DFT results

According to HSE06 on r2SCAN geometries, a Ga atom (neighbours O at 1.82, 1.85, 1.86 and 1.88 Å; nearest metal Ga at 2.85 Å; 4.36 Å from the defect) at an O vacancy (charge +1; the missing O was bonded to 1 In, 1 Ga and 1 Zn; nearest metals Ga at 1.8 Å, In at 2.1 Å, Zn at 2.7 Å, Zn at 3.0 Å and Ga at 3.4 Å) in amorphous-phase InGaZnO4 (remark: not checked against measurements; a learned potential made the glass; this method's Ga and In couplings were 30 to 70% too small in two measured radicals; the isotropic part lacks core polarization; this form is never the stable one in HSE06) has an isotropic hyperfine parameter for ⁶⁹Ga of 74.2 MHz, a principal ⁶⁹Ga hyperfine coupling constant of smallest magnitude of 70.2 MHz, a principal value of A(⁶⁹Ga) with the second-largest magnitude of 70.7 MHz and a largest-magnitude principal value of the ⁶⁹Ga hyperfine tensor of 81.7 MHz.